{"formula": "cubic BP (boron phosphide)", "sg": "#220", "xc": "hybrid DFT (HSE06)", "magnetic moment [μB per atom]": 0.00}
{"formula": "AgRuO3", "sg": "Pnma", "xc": "DFT (r2SCAN)", "magnetic moment [μB per atom]": 0.00}
{"formula": "tetragonal LaAuAl3", "sg": "#107", "xc": "DFT (r2SCAN)", "magnetic moment [μB per atom]": 0.00}
{"formula": "rhombohedral Mn2O3 (manganese(III) oxide)", "sg": "#148", "xc": "hybrid DFT (HSE06)", "magnetic moment [μB per atom]": 0.00}
{"formula": "YOCl", "sg": "Pmmn", "xc": "r²SCAN+D4", "magnetic moment [μB per atom]": 0.00}
{"formula": "orthorhombic NbSn2", "sg": "#70", "xc": "DFT (PBE)", "magnetic moment [μB per atom]": 0.00}
{"formula": "orthorhombic FeTaO4 (iron(III) tantalate)", "sg": "#65", "xc": "r²SCAN+U", "magnetic moment [μB per atom]": 0.00}
{"formula": "trigonal Mg2TiC2", "sg": "#164", "xc": "r²SCANh", "magnetic moment [μB per atom]": 0.00}
{"formula": "SrSiF6", "sg": "R-3m", "xc": "PBE0", "magnetic moment [μB per atom]": 0.00}
{"formula": "rhombohedral HgRhF6", "sg": "#148", "xc": "DFT (r2SCAN)", "remark": "the magnetic order is undecided", "magnetic moment [μB per atom]": 0.00}
{"formula": "trigonal Mg5TeO6(TeO3)2", "sg": "#143", "xc": "r²SCAN+rVV10", "magnetic moment [μB per atom]": 0.00}
{"formula": "double perovskite La2CoTiO6", "xc": "DFT (PBE)", "magnetic moment [μB per atom]": 0.00}
{"formula": "orthorhombic Sc4Ti2GeSi3", "sg": "#38", "xc": "DFT (PBE)", "magnetic moment [μB per atom]": 0.00}
{"formula": "C4Cl6", "sg": "R-3", "xc": "r²SCAN+rVV10", "magnetic moment [μB per atom]": 0.00}
{"formula": "monoclinic SrCo(TeO3)2", "sg": "#14", "xc": "r²SCAN+U", "remark": "the magnetic order is undecided", "magnetic moment [μB per atom]": 0.30}
{"formula": "orthorhombic Cs2CrTe2", "sg": "#72", "xc": "DFT (r2SCAN)", "magnetic moment [μB per atom]": 0.80}
{"formula": "CaCu5-type LaCu5", "xc": "DFT (r2SCAN)", "magnetic moment [μB per atom]": 0.00}
{"formula": "yavapaiite-type BaSn(PO4)2", "xc": "DFT (PBE)", "magnetic moment [μB per atom]": 0.00}
{"formula": "tetragonal RbV2HSe2", "sg": "#123", "xc": "r²SCAN+rVV10", "magnetic moment [μB per atom]": 0.00}
{"formula": "cubic K2Cr5O12", "sg": "#216", "xc": "DFT (r2SCAN)", "magnetic moment [μB per atom]": 0.00}
{"formula": "orthorhombic Pt5B4", "sg": "#63", "xc": "DFT (PBE)", "magnetic moment [μB per atom]": 0.00}
{"formula": "CaCu5-type YNi5", "xc": "r²SCAN+rVV10", "magnetic moment [μB per atom]": 0.31}
{"formula": "monoclinic Na2GeO3 (sodium germanate)", "sg": "#12", "xc": "DFT (r2SCAN)", "magnetic moment [μB per atom]": 0.00}
{"formula": "rhombohedral MnPoBr6", "sg": "#148", "xc": "r²SCAN+U+rVV10", "remark": "the magnetic order is undecided", "magnetic moment [μB per atom]": 0.00}
{"formula": "Mg2ZnN2", "sg": "I4/mmm", "xc": "BEEF-vdW", "magnetic moment [μB per atom]": 0.00}
{"formula": "ZnBe2N2", "sg": "Amm2", "xc": "hybrid DFT (HSE06)", "magnetic moment [μB per atom]": 0.00}
{"formula": "cubic LiMn2Ge", "sg": "#225", "xc": "DFT (r2SCAN)", "magnetic moment [μB per atom]": 0.00}
{"formula": "tetragonal MnBi (manganese bismuth)", "sg": "#123", "xc": "DFT (r2SCAN)", "magnetic moment [μB per atom]": 0.00, "experiment": "MnBi (low-temperature phase, P63/mmc): saturation moment per atom = 1.98 μB"}
{"formula": "triclinic InRe3Se4Br2", "sg": "#2", "xc": "r²SCAN+rVV10", "magnetic moment [μB per atom]": 0.00}
{"formula": "cubic HgO (mercuric oxide)", "sg": "#221", "xc": "r²SCAN+rVV10", "magnetic moment [μB per atom]": 0.00}
{"formula": "rhombohedral Ag3Sb4O13", "sg": "#160", "xc": "DFT (r2SCAN)", "remark": "the magnetic order is undecided", "magnetic moment [μB per atom]": 0.00}
{"formula": "ScNbO4", "sg": "P4/nbm", "xc": "r²SCAN+U", "magnetic moment [μB per atom]": 0.00}